First-principles data

N in place of Ge or Si at the interface of PtSi(110) on Si0.5Ge0.5(111) (1.25×10¹⁴ per cm²) was studied in HSE06 (remark: another sort of site lies lower; the Fermi level reaches a band edge; a coarse k-mesh; an idealized interface; the same calculation in r2SCAN failed its lab check), where its n-type SBH modulation by the interfacial dopant, relative to the undoped contact equals -0.02 eV. the As (0001) (R3̄m)/Mg₄Nb₂O₉ (0001) (P3̄c1) interface was studied in r²SCAN+rVV10 with HSE06 band edges (remark: this method failed a lab check: a barrier's change between two metals on one substrate), where its n-type barrier height equals 3.05 eV and its p-type barrier height equals 2.20 eV.